{"compound": "shorted capacitor of tetragonal (P42/nmc) Hf0.5Zr0.5O2 (100) between O-ended RuO2(100) electrodes", "system": "8 cation planes thick, ordered alloy, clamped to the polar phase's lattice, pseudocubic indices, fourfold axis in the plane along the polar phase's long axis, rutile RuO2 strained to fit the film, abrupt single-domain model, at the narrower of its two interfaces", "method": "r2SCAN+rVV10", "remark": "not checked against measurements; an electrode reconstructed; the film reconstructed here", "interfacial Hf–O contact density (Hf in the film, O in the electrode) [per nm²]": 3.8, "closest Hf(film)···O(electrode) contact [Å]": 2.08, "average Hf(film)–O(electrode) bond length [Å]": 2.21, "interfacial Zr–Ru contact density (Zr in the film, Ru in the electrode) [per nm²]": 6.3, "closest Zr(film)···Ru(electrode) contact [Å]": 2.87, "average Zr(film)–Ru(electrode) bond length [Å]": 3.18}